Compound; Space group; Functional; Calculated smallest direct gap [eV]
ordered Mg₀.₅Cd₀.₅Te; I4̄2d; TPSS; 1.791